DFT results

[HSE06] RaSiF6 (space group R-3m): formation energy = -3.7 eV per atom
[PBE] CrVO(PO4) (space group C2/c): formation energy = -2.1 eV per atom